DFT results

Mn_2 cluster on uncovered β-Mo2N(001), lowest-energy 2D structure, lying flat | PBEsol | min. d(Mn–Mn), intracluster 2.67 Å | shortest bond length to surface N 1.92 Å | net Bader charge of the cluster 0.41 e | total Hirshfeld spin moment of the cluster 7.8 μ_B | adhesion energy relative to the free cluster frozen in its supported geometry (positive = bound) 5.77 eV
ordered In0.25Al0.75P [P-43m], substitutional Si impurity at the P site, ordered alloy | r2SCAN | silicon Bader net charge at a total defect charge of 0 -1.72 e | silicon Bader net charge at a total defect charge of -1 -1.90 e
cubic yttrium(III) oxide, substitutional Al impurity at the Y site, Y site with O coordination number 6 and average bond distance 2.28 Å, supercell moment 2 μB for charge +2, 1 μB for charge +1 | HISS (remark: such values missed their lab check) | vertical transition energy for radiative electron capture, initial charge state +2 3.84 eV
beta-trisilicon tetranitride, Au at an interstitial site, defect charge +1, conc. 1E20 cm-3, w/o free-carrier scattering, directional avg. | PBEsol (partly with r2SCAN force constants) + T-matrix and Boltzmann transport (remark: the same calculation in r2SCAN missed its lab check on dopants that give free carriers; the defect's scattering is probably a little low; this method makes the pure crystal's conductivity far too high) | increase in thermal resistivity at 300 K 4.2 m K/kW
N vacancy near the interface of Si3N4 deposited on the polar faces of Al0.25Ga0.75N, interface 1 (Si3N4 against metal-polar (0001) Al0.25Ga0.75N), 3.9 Å into Al0.25Ga0.75N, bonded to 4 Ga | HSE06 (remark: one site in one model) | net spin magnetic moment in charge state +3 0.00 μ_B | shortest Ga-Ga distance across the vacancy in charge state +3 3.80 Å
α-quartz silicon(IV) oxide, B–S defect pair (B_Si–S_O), charge +2, spin 1/2, about C1 symmetry, nucleus: S with 1 O at 1.58 Å and 1 Si at 2.36 Å, part of the defect and with the most spin | HSE06 (remark: the isotropic part lacks core polarization) | ³³S Fermi contact hyperfine coupling 34.0 MHz | b(³³S) [A∥ = a + 2b] 79.9 MHz
amorphous Hf2Si2O5N2, reaction Hf-O + NH3 → Hf-NH2 + H-O of one molecule with one Hf-O bond, at one 1.96 Å bond picked for a low product, with the attacked Hf bonded to 6 O, and the leaving O to 2 Hf at an angle of 147° to the bond | PBE0-D3(BJ) on r2SCAN+rVV10 geometries (remark: a learned potential made the glass) | calculated Γ-point band gap of the cell before the molecule is introduced 4.85 eV | calculated supercell band gap at Γ with the unreacted molecule nearby 4.95 eV
(2×1)-reconstructed Si(100) surface with each dimer atom capped by a single H, band of the C-H stretch of CH2 bonded to C and N (the 3rd highest in wavenumber of 4 such; one mode per cell) at the reacting site after the step Si-H* + Hf(NEt2)4 → Si-Hf(NEt2)3* + HNEt2, cell area 1.2 nm² | PBEsol (remark: not checked against measurements; the product may have lower forms) | IR intensity per cell with the field normal to the surface 1.2 km/mol
Li on Zr's site in amorphous Ru50Zr50, mean over sites | PBEsol on r2SCAN geometries (remark: the same calculation in r2SCAN missed its lab check; a learned potential made the glass; some hops end in hardly any well; only 1 site gave a value; sites were chosen for an easy hop of the host's atom) | vacancy-mechanism activation energy referenced to Zr self-diffusion, ΔEm − Eb with Eb positive for attraction -0.08 eV
adsorbate-free Ru(0001), C atom (bonded to H, 2 C and Hf; C-C 1.40 to 1.43 Å, C-Hf 2.50 Å; one of 3 alike) of intact adsorbed Hf(MeCp)2Me(OMe), surface coverage 0.63 nm⁻² | r2SCAN ΔSCF on r2SCAN+rVV10 geometries (remark: not checked against measurements; partly dissociated, with a bond stretched by over 18%; at best metastable, as a reacted form is lower) | core-level C 1s binding-energy shift (relative to C bonded to H, 2 C and Hf in gaseous Hf(MeCp)2Me(OMe), a weighted mean over 8 such atoms, after adding the adsorbate-free surface's work function) -0.26 eV | initial-state part of the C 1s shift (relative to C bonded to H, 2 C and Hf in gaseous Hf(MeCp)2Me(OMe), a weighted mean over 8 such atoms, after adding the adsorbate-free surface's work function) 1.93 eV | final-state (screening) part of the C 1s shift (relative to C bonded to H, 2 C and Hf in gaseous Hf(MeCp)2Me(OMe), a weighted mean over 8 such atoms, after adding the adsorbate-free surface's work function) -2.19 eV
gas-phase ligand exchange ScCp2Cl + GeH4 → ScHCp2 + GeH3Cl | PW6B95-D3(BJ)//ωB97X-D3(BJ) (remark: not checked against measurements) | enthalpy of reaction at 298 K 152.6 kJ/mol
bcc Mo(110) / 15 atomic planes of O-terminated monoclinic MoO2(010) / bcc Mo(110) junction, bottom-up layer order, 12:3:12 surface meshes in the common cell, largest strain 2.8%, in-plane misorientation of close-packed rows 12° between layers 1 and 2 and 12° between layers 2 and 3 | RPBE (remark: the same calculation in r2SCAN missed its lab check; an idealized interface; a layer is distorted or partly rebuilt) | Wad of the Mo(bottom)/MoO2 interface 1.67 J m⁻²
AlSc [Pm-3m], vacancy-assisted Ge migration, begun from Ge on an Sc site and an Sc vacancy, lowest pair configuration with Ge relocated to an Al site | PBEsol on r2SCAN geometries (remark: not checked against measurements; an upper bound; activation energies built on it missed their lab check) | barrier to long-range 3D migration 1.34 eV | energy of the highest solute–vacancy exchange transition state above the lowest-energy solute–vacancy pair 1.07 eV
bare m-ZrO2(-111) surface, surface Zr atom (bonded to 6 O, and to Si of the adsorbate; 1.1 Å below the adsorbate-free surface's top heavy atom) beside the adsorbed product of the step SiCl3* → SiCl2* + Cl* (earlier: Si2Cl6 dissociates at its bond to SiCl3; SiCl3 = trichlorosilyl), surface coverage 0.75 nm⁻² | r2SCAN ΔSCF on r2SCAN+rVV10 geometries (remark: its lab check passed, but had no case like this; its calibration, in a metal, may not carry over; the product may have lower forms; less sure for a transition metal in a compound) | binding energy Eb of the zirconium 3d5/2 level with respect to the vacuum level of the surface without adsorbates (calibrated to one measured line) 186.27 eV
nitrogen substituting for oxygen in amorphous gallium zinc oxide with Ga:Zn = 1:2, first shell of the O site before the defect is introduced: Ga at 1.77 Å, Zn at 1.90 and 1.96 Å | HSE06 (relaxed in HSE06) (remark: a learned potential made the glass; not checked against measurements, and a related check on crystals missed; one site in one model) | ΔE for filling V_O with ½N2 (q = 0 → -1, EF = E_CBM, negative if favorable) 0.52 eV | ΔE for filling V_O with ½N2 (q = +2 → -1, EF = E_CBM, negative if favorable) -1.07 eV
polar orthorhombic (Pca21) Hf0.5Zr0.5O2 with N on 3.12% of the anion sites and compensating vacancies on 1.56% of the O sites, (111) film at +2% biaxial strain, one quasi-random Hf16Zr16O61N2 cell, single domain, axis 1 the long one and 3 along the polarization as counted from fluorite | r2SCAN+rVV10 | clamped-ion term e33^(0) 0.59 C m⁻² | internal-strain contribution to the piezoelectric constant e33 -1.77 C m⁻² | C33 (clamped-ion) 422 GPa
tungsten(IV) sulfide (WS2), W knock-on, 2H structure, 6-fold S coordination, 150 atoms per simulation cell, 0 K, r2SCAN+rVV10 lattice, initial velocity ≈3° from [-1010] and 38° from one of the atom's outgoing bond vectors, along a line missing the S 1.9 Å ahead by 1.5 Å, single 32.6 eV recoil event | HSE06 on r2SCAN geometries (remark: not checked against measurements; run without spin, though a magnetic state lies lower) | E_stored (relaxed defect configuration) 10.95 eV
(OH + H)/Ge(100)-(2×1) (one pair per dimer, all OH on one side of the row), Ti atom (in C9H21O3Ti; bonded to 3 O, and to O of the surface) of the adsorbed product of the step O-H* + Ti(OiPr)4 → O-Ti(OiPr)3* + iPrOH, surface coverage 0.78 nm⁻² | HSE06 ΔSCF on r2SCAN+rVV10 geometries (remark: not checked against measurements; the product may have lower forms; less sure, as electrons probably drifted into a level that the hole pulls down; less sure for a transition metal in a compound) | core-level Ti 2p3/2 binding-energy shift (relative to Ti bonded to 4 O in gaseous Ti(OiPr)4) -0.80 eV
reaction TiO(CH3CH(CH3)O)3* → Ti(CH3CH(CH3)O)3* + O* on N/Ti-terminated TiN(100) | r2SCAN+rVV10//rev-vdW-DF2 (remark: this method puts whole depositions too far uphill) | ΔE_rxn (species adsorbed separately) 2.12 eV
zinc-blende gallium monophosphide, Te–vacancy defect pair (Te_P–V_Ga), charge -1, spin 1/2, about Cs symmetry, nucleus: Ga with 4 P at 2.33 to 2.39 Å, 5.88 Å from the atom with the most spin, mean of 2 alike | HSE06 (remark: the isotropic part lacks core polarization) | isotropic hyperfine parameter a(⁶⁹Ga) 19.6 MHz | ⁶⁹Ga anisotropic hyperfine parameter b (A∥ = a + 2b) 3.35 MHz
zinc-blende indium monophosphide, N–Si defect pair (N_P–Si_In), charge +1, C3v symmetry, local vibrational mode: the 3rd highest of 6 | r2SCAN (remark: may lie within the host's longitudinal optical band) | fractional contribution of the defect's silicon atom to the kinetic energy of the mode 0.29 | mode KE fraction on one P at 2.37 Å from defect Si (max. of 3 values) 0.17 | fraction of the mode's kinetic energy on a P atom 2.37 Å from the defect's Si atom (2nd largest fraction among 3 such atoms) 0.15 | fraction of the mode's kinetic energy on a P atom 2.37 Å from the defect's Si atom (3rd largest fraction among 3 such atoms) 0.14 | fractional contribution of the defect's nitrogen atom to the kinetic energy of the mode 0.13 | angular deviation from ⟨111⟩ of the motion of the silicon atom in the defect 1 °
hydroxylated m-HfO2(-111) slab with 2.3 singly coordinated and 2.3 bridge-bonded OH groups per nm² of surface, O atom (in C3NiO3; bonded to C; one of 3 alike) of the adsorbed product of the step Ni(CO)4 → Ni(CO)3* + CO, surface coverage 0.76 nm⁻² | r2SCAN ΔSCF on r2SCAN+rVV10 geometries (remark: not checked against measurements; the product may have lower forms; less sure, as electrons probably drifted into a level that the hole pulls down) | O 1s core-electron binding energy shift (ΔCEBE) relative to O bound to C in an isolated Ni(CO)4 molecule -1.61 eV | O 1s BE shift due to final-state effects, referenced to O bound to C in Ni(CO)4 vapor -1.19 eV
amorphous InGaO_x (In/Ga = 2/1), In atom (bonded to 5 O; to 6 O without the defect; 3.01 Å from the defect) at interstitial H (charge +1; as a hydroxyl; nearest metals In at 2.3 Å, Ga at 2.4 Å, Ga at 2.7 Å, In at 3.0 Å and In at 3.2 Å) | LAK on r2SCAN geometries (remark: such values missed their lab check, which had only other elements; a learned potential made the glass) | ¹¹⁵In quadrupolar coupling constant C_Q -199 MHz
amorphous In-Zn oxide (In:Zn = 5:1), O atom (bonded to 3 In and 1 Zn; 3.07 Å from the defect) at an O vacancy holding two H (charge 0; as two H on metals; the missing O was bonded to 3 In; nearest metals In at 1.8 Å, In at 2.3 Å, In at 2.4 Å, In at 3.1 Å and In at 3.3 Å) | HSE06 on r2SCAN geometries (remark: such values missed their lab check; a learned potential made the glass) | ¹⁷O C_Q 1.37 MHz